Calculated properties

PBEsol ΔSCF on r2SCAN+rVV10 geometries gives a surface Hf atom (bonded to 3 O and 4 F, and to F of the adsorbate; 2.1 Å below the adsorbate-free surface's top heavy atom) beside intact adsorbed BF3 on fluorinated monoclinic HfO2(-111) surface (18.3 F/nm²) (coverage 0.76 per nm²) (remark: its lab check passed, but had no case like this; the surface is metastable, as it has a lower form; a bond of the surface opens; less sure for a transition metal in a compound) a core-level Hf 4f7/2 binding-energy shift (relative to the substrate's own line) of 1.05 eV.